compound, symmetry, system, theory, remark, result
Zr2Sn, "I4/mcm, No. 140", "(1 0 1) face, slab thickness = 4.4 Å", optB88-vdW, -, work function φ 3.67 eV
YIrGa, "Pnma, No. 62", -, PET-OMat-S (machine-learned potential), -, cell volume per atom 19.3 Å3/atom
V4Pd5, "I4/mmm, No. 139", "(0 0 1) face, slab thickness = 7.4 Å", MVS, -, computed band gap 0.00 eV
Ag2CuAl2, "R3m, No. 160", "palladium substituting for copper (Pd_Cu), 1 in every 7 substituted", DFT-r2SCAN, -, substitution energy -1.12 eV
LaZn3Si, I4mm, "(100) surface, 4.2 Å film", DFT-PBEsol, -, work function φ 3.77 eV
Ga2PAs, -, "thin (110)-oriented layer, t ≈ 10 Å, outermost As atoms replaced with N", DFT (LDA), "doubtful: the cells may differ in a second way, such as a distortion that only some of them made, so their differences needn't come from the stated change", conduction band minimum below the vacuum level 4.76 eV
Sc4AuAg2In, "R-3m, No. 166", "neutral gold antisite on the scandium site (Au_Sc) (14-fold site), pure-element reservoirs, 32-atom supercell", PET-MAD-S 1.6 (machine-learned potential), -, defect formation enthalpy ΔHf 0.41 eV
TiHf2TaSe8, "P2/m, No. 10", -, DFT (LDA), -, DOS near EF (about ±0.4 eV) 0.390 states/eV per atom
TaCuAl2, P4/mmm, "neutral Cu-on-Al antisite, 32-atom cell", DFT-r2SCAN, -, average nearest-neighbor outward relaxation at the defect site -0.028 Å; displacement d_max of the most displaced host atom 0.094 Å
NbCo2Ni, "R-3m, No. 166", "(0001) face, slab thickness = 6.2 Å", vdW-DF2, -, magnetization M 0.28 μB per atom
FeCoPt, I4mm, "(100) surface, 4.0 Å film", DFT-HSE06, -, magnetization M 1.95 μB per atom
Cd2Zn3Se5, "I-4m2, No. 119", "(1 0 0) face, slab thickness = 4.1 Å", r²SCAN+D3(BJ)-ATM, -, ionization energy 5.88 eV